Crystal & Space group & System & Method & Remark & Result \\
\hline
Ba3TiSe5 & I4/mcm & - & MACE-MPA-0+D3(BJ) (machine-learned potential) & without LO-TO splitting & maximum zone-center phonon frequency (no LO-TO splitting) 356 cm-1 \\
ZrSi2CGe2 & Imm2 & +1.5% biaxial strain in the (100) plane & v2-sregTM & - & calculated E_gap 0.0 eV \\
WMoSn & I4/mmm & +1% biaxial strain in the (001) plane & r²SCAN & - & DOS near EF (about ±0.2 eV) 0.308 states/eV per atom; E_strain 3.953 meV/atom; mean in-plane stress (negative in compression) 3.381 GPa \\
CdHgSTe & Pm & - & GGA-PBEsol & - & Debye temperature from elastic constants 155.9 K \\
MgSnBr6 & R-3 & -1.5% biaxial strain in the (0001) plane & r²SCAN & - & E_strain 1.769 meV/atom; mean in-plane stress (negative in compression) -0.690 GPa \\
3R-molybdenum disulphide & R3m & +1.2% shear strain between [1-100] and [0001] & HSE06+D3 & - & lowest zone-centre optic mode frequency (negative when imaginary) 301.0 cm-1 \\
Cd2Hg2SeS3 & C2 & - & vdW-DF3-opt2 & - & atomic volume 27 Å3/atom \\
Zn2OS & Pmmn & - & LDA & - & ΔHf -1.1 eV/atom \\